Crystal & Method & d_min(Ca–any atom) [Å] \\
\hline
monoclinic C2Ca-II & DFT (PBEsol) & 2.541 \\